{"formula": "N36 Na1 Si18 Ti2 W7", "sg": "P-6m2, hexagonal", "xc": "DFT-r2SCAN", "atomic volume [Å³ per atom]": 11.6}
{"formula": "B2 Nb4 Si1 W1", "sg": "I4/mcm, tetragonal", "xc": "DFT-r2SCAN", "atomic volume [Å³ per atom]": 13.8}
{"formula": "N1 Sb3 Th1", "sg": "P2₁/m, monoclinic", "xc": "r²SCAN+rVV10", "atomic volume [Å³ per atom]": 25.9}
{"formula": "B3As2O6F3", "sg": "R-3c", "xc": "DFT-HSE06", "atomic volume [Å³ per atom]": 16.8}